Calculated properties

r2SCAN meta-GGA gives the complex formed by a substitutional Te atom and a C interstitial defect (Te_Si–Cᵢ) in Si (q = +2) (remark: such values missed their lab check; one k-point can split like atoms by about 0.3 eV; the frozen core may make Si's shifts 10 to 20% too large) a defect-induced change in the 2p binding energy of one silicon atom 1.1 Å from the center of the defect (initial-state model, relative to the perfect crystal) of 0.78 eV, a defect-induced change in the 2p binding energy of one silicon atom 1.8 Å from the center of the defect (initial-state model, relative to the perfect crystal) of 0.93 eV, a defect-induced change in the 2p binding energy of one silicon atom 2.7 Å from the center of the defect (initial-state model, relative to the perfect crystal) of 0.41 eV, a defect-induced change in the 2p binding energy of one silicon atom 3.3 Å from the center of the defect (initial-state model, relative to the perfect crystal) of 0.42 eV, a defect-induced change in the 2p binding energy of one silicon atom 3.5 Å from the center of the defect (initial-state model, relative to the perfect crystal) of 0.75 eV and an initial-state Si 2p ΔBE referenced to the defect-free host (1 atom, distance to defect center 3.8 Å, algebraic minimum over 2 nonequivalent sites at that distance) of 1.11 eV.